| Formula | Space group | Functional | Shear modulus [GPa] | Young's modulus [GPa] |
|---|---|---|---|---|
| rhombohedral rubidium gadolinium oxide RbGdO2 | R-3m, No. 166 | GGA-PBE | 43 | 108 |
| tetragonal gadolinium niobium molybdenum hydride GdNb2Mo2H4 | I4/mmm, No. 139 | r²SCAN | 58 | 155 |
| hexagonal intermetallic U2Mn | P6/mmm, No. 191 | r²SCAN | 133 | 295 |
| ScReB4 | Cmmm | r²SCAN | 190 | 455 |
| Al3VO6 | R3 | r2SCAN+U | 124 | 320 |
| orthorhombic palladium oxide PdO2 | Pbcn, No. 60 | GGA-PBE | 83 | 217 |
| K2Zn3As3 | P-62m | r2SCAN+rVV10 | 14 | 37 |
| cubic scandium gold silicide ScAuSi | F-43m, No. 216 | r²SCAN | 52 | 135 |
| L10 FeNi | - | r²SCAN | 83 | 219 |
| EuRu2Sb2 | I4/mmm | r²SCAN | 48 | 124 |
| monoclinic Ac2ThGeSe3 | Cc, No. 9 | r2SCAN+rVV10 | 38 | 96 |
| orthorhombic intermetallic Ni5Ga3 | Pmm2, No. 25 | r²SCAN | 56.6 | 154 |
| tetragonal LiBS2 | I-42d, No. 122 | GGA-PBE | 39 | 99 |
| YCuGe | P63/mmc | r²SCAN | 57 | 142 |
| tetragonal praseodymium cobalt silicide PrCoSi3 | I4mm, No. 107 | GGA-PBE | 69.9 | 175 |
| tetradymite-type Hf2PTe2 | R-3m | r²SCAN | 22 | 54 |
| hexagonal scandium nickel telluride Sc6NiTe2 | P-62m, No. 189 | r²SCAN | 29 | 77 |
| cubic intermetallic VBe2 | Fd-3m, No. 227 | r²SCAN | 152 | 349 |
| tetragonal intermetallic Ni2MnGa | I4/mmm, No. 139 | r²SCAN | 69 | 183 |
| monoclinic ordered K0.5Li0.5NdMo2O8 | C2/c, No. 15 | r2SCAN+rVV10 | 28 | 71 |
| Gd2Mn2I | P63/mmc | r2SCAN+rVV10 | 31.1 | 77 |
| monoclinic ordered BeI1.5Br0.5 | P21, No. 4 | r2SCAN+rVV10 | 13 | 31 |
| NaGaGe2O6 | C2/c | r2SCAN+rVV10 | 54 | 138 |
| orthorhombic intermetallic GdNiIr4 | Pmmm, No. 47 | r²SCAN | 99 | 261 |